DFT results

| formula | case | functional | remark | result |
|---|---|---|---|---|
| pristine (1̄11) facet of m-HfO₂ | surface Hf atom (bonded to 6 O, and to C of the adsorbate; 0.9 Å below the adsorbate-free surface's top heavy atom; one of 2 alike) beside the adsorbed product of the step CCTBA → CO* + C11H10Co2O5* (CCTBA dissociates at its Co-C bond), coverage 0.76 per nm² | r2SCAN ΔSCF on r2SCAN+rVV10 geometries | its lab check passed, but had no case like this; its calibration, in a metal, may not carry over; the product may have lower forms; less sure, as electrons probably drifted into a level that the hole pulls down; less sure for a transition metal in a compound | Hf 4f7/2 core ionization energy (relative to the vacuum level of the surface with no adsorbate, calibrated using one experimental peak) 21.42 eV |
| amorphous InGaZnO₄ surface at a coverage of 6.9 OH per nm² | Hf atom (in C12H33HfN4; bonded to 4 N, and to 2 O of the surface) of reacted Hf(NEtMe)4 (turned into C12H33HfN4 (with H from the slab, on Ga and O)), coverage 0.43 per nm² | PBEsol ΔSCF on r2SCAN+rVV10 geometries | its lab check passed, but had no case like this; one small patch, and a learned potential made the glass; the surface is metastable, as it has a lower form; its calibration, in a metal, may not carry over; other products may be lower; less sure for a transition metal in a compound | Hf 4f7/2 core ionization energy (relative to the vacuum level of the surface with no adsorbate, calibrated using one experimental peak) 19.95 eV |
| hydroxylated hexagonal La₂O₃(0001) surface at a coverage of 10.0 OH nm⁻² | Hf atom (in C9H24HfN3; bonded to 3 N, and to 2 O of the surface) of the adsorbed product of the step O-H* + Hf(NEtMe)4 → O-Hf(NEtMe)3* + HNEtMe, coverage 0.83 per nm² | r2SCAN ΔSCF on r2SCAN+rVV10 geometries | its lab check passed, but had no case like this; one of several forms of this termination; the surface is metastable, as it has a lower form; its calibration, in a metal, may not carry over; the product may have lower forms; a little less sure, as it converged slowly; less sure for a transition metal in a compound | Hf 4f7/2 core ionization energy (relative to the vacuum level of the surface with no adsorbate, calibrated using one experimental peak) 18.80 eV |
| bare (100) face of TiN | Hf atom (in C4H12HfN2; bonded to 2 N, and to N of the surface) of the adsorbed product of the step Hf(NMe2)3* → Hf(NMe2)2* + NMe2* (earlier: Hf(NMe2)4 dissociates at its bond to NMe2), coverage 0.86 per nm² | r2SCAN ΔSCF on r2SCAN+rVV10 geometries | its lab check passed, but had no case like this; the program warned about the relaxation's electronic state; its calibration, in a metal, may not carry over; the product may have lower forms; less sure for a transition metal in a compound | Hf 4f7/2 core-level binding energy (CLBE, Fermi-level reference, aligned to one measured peak) 14.79 eV |
| hydroxylated anatase TiO2(001), with 4.7 terminal OH per nm² | Hf atom (bonded to 3 N and 5 C) of intact adsorbed HfCp(NMe2)3, coverage 0.78 per nm² | PBEsol ΔSCF on r2SCAN+rVV10 geometries | its lab check passed, but had no case like this; the real surface's full reconstruction is left out; its calibration, in a metal, may not carry over; at best metastable, as a reacted form is lower; less sure for a transition metal in a compound | Hf 4f7/2 core ionization energy (relative to the vacuum level of the surface with no adsorbate, calibrated using one experimental peak) 20.82 eV |